First-principles data

Calculations on tetragonal Sr4Ti3GeO12 (space group P4/m) with G0W0 with spin-orbit coupling yield a calculated band gap Eg of 3.8 eV.
With r²SCAN, we obtain for orthorhombic Ba2PdO3 (space group Immm) a density of 6.78 g/cm3, an E_hull (compound itself excluded from the hull) of -59 meV per atom and an E_coh of 4.98 eV per atom.
With r²SCAN+U, we obtain for orthorhombic LiBiO3 (lithium bismuthate) (space group Pnna) a cell volume per atom of 12 Å^3/atom.
Calculations on triclinic Be2V2O7 (space group P-1) with r²SCAN+rVV10 yield a density of 3.50 g/cm3, an E_hull (compound itself excluded from the hull) of 79 meV per atom and an E_coh of 6.03 eV per atom.